r²SCAN+D3(BJ)-ATM gives YScSi2O7 in C2, No. 5 (+2.4% (001) biaxial strain) a mean clamped-ion dielectric constant of 3.223 and a direction-averaged n(0) of 1.795.
PBEsol gives magnesium bromide (MgBr2) in P4_2/mnm, No. 136 a mean clamped-ion dielectric constant of 3.660.
PBE predicts that yttrium indium nitride (YInN2) in P4/nmm, No. 129 (under biaxial strain of +1.5% in the (001) plane, other dimensions fixed) (remark: doubtful) has a mean clamped-ion dielectric constant of 10.18.
PBEsol gives tin fluoride (SnF2) in Fm-3m, No. 225 a mean clamped-ion dielectric constant of 3.858, a direction-averaged n(0) of 1.964 and a birefringence (ne − no) of 0.000.
PBEsol predicts that hexagonal La2O3 in P-3m1, No. 164 has a mean clamped-ion dielectric constant of 4.809. Experimentally, it has an electronic permittivity of 4 (refractive index squared).
LDA gives wurtzite AlSb (+2.25% (0001) biaxial strain) (remark: doubtful) a mean clamped-ion dielectric constant of 11.95. Experiment gives unstrained AlSb (cubic, F-43m) an electronic permittivity of 10.2.
LDA predicts that yttrium gold oxide (YAuO2) in P6_3/mmc, No. 194 (under biaxial strain of +3% in the (0001) plane, other dimensions fixed) has a mean clamped-ion dielectric constant of 5.301, a direction-averaged n(0) of 2.302 and a birefringence (ne − no) of -0.035.
PBE predicts that TiSiC2 in P3m1, No. 156 (+2% (0001) biaxial strain) (remark: doubtful) has a mean clamped-ion dielectric constant of 13.45.